Calculated properties

With GGA-PBEsol, we obtain for V5Ge3 (I4/mcm) a B_0 of 193 GPa.
Calculations on the (21-30) surface of Pb4Bi3 (P63/m) with r2SCAN+rVV10 yield a γ_surf of 0.43 J/m2.